First-principles data

compound, space group, system, functional, density of states N(E) averaged over approximately EF ± 0.2 eV [states/eV per atom]
SnAlCu6, Pmm2, -, optB88-vdW, 0.294
PtPdGe2, Pmn21, on the lattice of PdNiGe2, PBEsol, 0.257